{"formula": "MnNiV6", "sg": "Pm-3", "xc": "r2SCAN", "m(V) [μB]": 0.27, "m(Mn) [μB]": -2.17, "m(Ni) [μB]": 0.13}
{"formula": "Ba2Ca2Sr5", "sg": "C2/m", "xc": "r2SCAN", "net magnetic moment μ [μB per atom]": 0.0}
{"formula": "YZrNi4", "sg": "F-43m", "xc": "r2SCAN", "ΔE_f [eV atom⁻¹]": -0.3}
{"formula": "CuLaO2", "sg": "P63/mmc", "xc": "r2SCAN shifted to the HSE06 gap", "absorption threshold for vertical transitions at α = 1 μm⁻¹ [eV]": 3.98, "calculated absorption onset energy minus bandgap [eV]": 0.17, "absorption threshold for vertical transitions at α = 10 μm⁻¹ [eV]": 4.17, "direct absorption coefficient at 589 nm [per μm]": 0.00, "η_max of an ideal 0.5 μm thick solar cell (direct transitions only) [%]": 0.0}
{"formula": "MnRbTe2", "sg": "I-4m2", "xc": "r2SCAN+rVV10", "d ln M/d ln V": 0.34, "bulk modulus (K) [GPa]": 24.9}
{"formula": "Co2PdTe4", "sg": "Fd-3m", "xc": "r2SCAN", "remark": "metallic, and in good metals electrons carry most of the heat", "electronic thermal conductivity κ_e at 300 K estimated using the Wiedemann-Franz law [W/(m·K)]": 15, "bulk/shear modulus ratio": 2.87, "longitudinal sound velocity [km/s]": 4.07, "transverse sound velocity [km/s]": 1.98, "mean sound speed [km/s]": 2.23, "Debye temperature (Θ_D) [K]": 236, "minimum lattice contribution to the thermal conductivity [W/(m·K)]": 0.56}
{"formula": "ZnSbF7", "sg": "Imma", "xc": "r2SCAN", "incompressibility [GPa]": 18}
{"formula": "CaLaNi4Ge2", "sg": "P-6m2", "xc": "r2SCAN", "interband ε_2 at 3 eV": 8.4, "interband ε_2 at 5 eV": 6.4}
{"formula": "N12Np6Pu", "sg": "R-3", "xc": "HSE06", "calculated E_g^dir [eV]": 1.13}
{"formula": "CoFeO12V4", "sg": "P1", "xc": "r2SCAN+U", "44 component of the elastic stiffness tensor in Voigt notation [GPa]": 27.6, "55 component of the elastic stiffness tensor in Voigt notation [GPa]": 27.2, "66 component of the elastic stiffness tensor in Voigt notation [GPa]": 28.4, "14 component of the elastic stiffness tensor in Voigt notation [GPa]": 1.4, "15 component of the elastic stiffness tensor in Voigt notation [GPa]": -1.4, "16 component of the elastic stiffness tensor in Voigt notation [GPa]": 1.2}
{"formula": "BaCaGdSbO6", "sg": "C2/c", "xc": "r2SCAN", "net magnetic moment μ [μB per atom]": 0.0}
{"formula": "Ca2NbPt3Si4", "sg": "P-4m2", "xc": "r2SCAN", "remark": "metallic, and in good metals electrons carry most of the heat", "bulk/shear modulus ratio": 3.00, "longitudinal sound velocity [km/s]": 4.87, "transverse sound velocity [km/s]": 2.34, "mean sound speed [km/s]": 2.63, "Debye temperature (Θ_D) [K]": 299, "minimum lattice contribution to the thermal conductivity [W/(m·K)]": 0.77}